First-principles data

PET-OMAD-S (machine-learned potential) predicts that CaAu4Hg2 in No. 139 (remark: without LO-TO splitting) has a highest optical phonon frequency at Γ of 179 cm⁻¹. SevenNet-0 (machine-learned potential) gives ZrSiC2 in R3m (remark: without LO-TO splitting) a highest optical phonon frequency at Γ of 843 cm⁻¹.